DFT results

| crystal | space group | system | method | remark | result |
|---|---|---|---|---|---|
| gallium mononitride | P6_3mc, No. 186 | substitutional In on the Ga site at a pure-edge threading dislocation (b = a), Burgers vector 1/3⟨11-20⟩, line along [0001], glide plane (1-100), core structure: 5/7 ring, one defect per 10.4 Å of line | dielectric-dependent r2SCAN hybrid on r2SCAN geometries | the same calculation in r2SCAN missed its lab check in Si | Eb to the dislocation (q = 0, Eb > 0 attractive) 1.00 eV |
| molybdenum | Im-3m, No. 229 | Y solute substituting for Mo at the edge dislocation with Burgers vector 1/2⟨111⟩, slip vector 1/2⟨111⟩ on (110), line sense along ⟨112⟩, one defect per 7.7 Å of dislocation length | RPBE on PBEsol geometries | the same calculation in r2SCAN missed its lab check in other metals | defect–dislocation binding energy, positive for attraction 1.76 eV |
| gallium monoarsenide | F-43m, No. 216 | Fe substituting for Ga at the As core of a 30° Shockley partial, Burgers vector 1/6⟨112⟩, line along ⟨110⟩, glide plane (111), core structure: glide set, with its core atoms paired along the line, one defect per 16.0 Å of line | HSE06 on r2SCAN geometries | the same calculation in r2SCAN missed its lab check in Si; includes the potential of a charged line, which depends on the cell | Eb to the dislocation (q = -1, Eb > 0 attractive) 0.54 eV |
| carborundum | P6_3mc, No. 186 | substitutional Cu on the Si site at the C core of the basal 30° Shockley partial dislocation, 4H polytype, Burgers vector 1/3⟨1-100⟩, line along ⟨11-20⟩, glide plane (0001), core structure: glide set, with its core atoms paired along the line, one defect per 12.3 Å of line | r2SCAN meta-GGA | this method missed its lab check in Si | Eb to the dislocation (Eb > 0 attractive), EF − E_VBM = 0.44 eV 1.67 eV; Eb to the dislocation (Eb > 0 attractive), EF − E_VBM = 1.85 eV 1.58 eV |
| Ru | P63/mmc | Ir on Ru's site at the basal ⟨a⟩ edge dislocation, Burgers vector 1/3⟨11-20⟩, line along ⟨1-100⟩, glide plane (0001), one defect per 9.3 Å of line | DFT (PBEsol) | the same calculation in r2SCAN missed its lab check in other metals | defect–dislocation binding energy, positive for attraction 0.06 eV |
| wolfram | Im-3m, No. 229 | substitutional Ir on the W site at the 1/2⟨111⟩ screw dislocation, b = 1/2⟨111⟩, ξ ∥ ⟨111⟩, defect repeated periodically every 8.2 Å along the line | DFT (PBEsol) | the same calculation in r2SCAN missed its lab check | defect–dislocation binding energy, positive for attraction 1.11 eV |
| elemental silicon | Fd-3m, No. 227 | Si-site Pt impurity at the 90-degree Shockley partial dislocation, Burgers vector 1/6⟨112⟩, line along ⟨110⟩, glide plane (111), core structure: glide set, with the double-period reconstruction, one defect per 15.4 Å of line | HSE06 on r2SCAN geometries | the same calculation in r2SCAN missed its lab check | Eb to the dislocation (Eb > 0 attractive), EF − E_VBM = 0.09 eV 0.94 eV; Eb to the dislocation (Eb > 0 attractive), EF − E_VBM = 0.97 eV 1.31 eV |
| Ni | Fm-3m | Ti on Ni's site at the 1/2⟨110⟩ edge dislocation, Burgers vector 1/2⟨110⟩, line along ⟨112⟩, glide plane (111), one defect per 8.7 Å of line | RPBE | the same calculation in r2SCAN missed its lab check | defect–dislocation binding energy, positive for attraction 0.32 eV |
| Cu | Fm-3m | Ar on Cu's site at the 1/2⟨110⟩ edge dislocation, Burgers vector 1/2⟨110⟩, line along ⟨112⟩, glide plane (111), one defect per 8.7 Å of line | RPBE on PBEsol geometries | the same calculation in r2SCAN missed its lab check | defect–dislocation binding energy, positive for attraction 0.78 eV |
| iridium | Fm-3m, No. 225 | S interstitial at the 60° 1/2⟨110⟩ dislocation, slip vector 1/2⟨110⟩ on (111), line sense along ⟨110⟩, one defect per 8.1 Å of dislocation length | RPBE on PBEsol geometries | the same calculation in r2SCAN missed its lab check in other metals | defect–dislocation binding energy, positive for attraction 3.40 eV |
| germanium | Fd-3m, No. 227 | interstitial chlorine atom at a 30° Shockley partial dislocation, Burgers vector 1/6⟨112⟩, line along ⟨110⟩, glide plane (111), core structure: glide set, with its core atoms paired along the line, one defect per 16.1 Å of line | r2SCAN meta-GGA | this method missed its lab check in Si | defect–dislocation interaction energy at EF = Eg/2 above the VBM, attraction counted as positive, charge -1 at the core and +1 in bulk 2.27 eV |
| cobalt metal | P6_3/mmc, No. 194 | N interstitial at a prismatic ⟨a⟩ edge dislocation, b = 1/3⟨11-20⟩, ξ ∥ [0001], gliding on (1-100), periodic images of the defect 8.2 Å apart along the line | r2SCAN on RPBE geometries | this method missed its lab check in other metals; relaxed with another moment than this method's; this method wrongly puts fcc cobalt below hcp | defect–dislocation binding energy, positive for attraction 0.67 eV |
| elemental rhodium | Fm-3m, No. 225 | Ir solute substituting for Rh at the edge dislocation with Burgers vector 1/2⟨110⟩, slip vector 1/2⟨110⟩ on (111), line sense along ⟨112⟩, one defect per 9.3 Å of dislocation length | RPBE on PBEsol geometries | the same calculation in r2SCAN missed its lab check in other metals; only the best place tried, as it's hardly bound or is repelled | defect–dislocation binding energy, positive for attraction 0.00 eV |
| Al | Fm-3m | Y on Al's site at the 1/2⟨110⟩ 60° dislocation, Burgers vector 1/2⟨110⟩, line along ⟨110⟩, glide plane (111), one defect per 8.5 Å of line | DFT (PBEsol) | the same calculation in r2SCAN missed its lab check | defect–dislocation binding energy, positive for attraction 0.70 eV |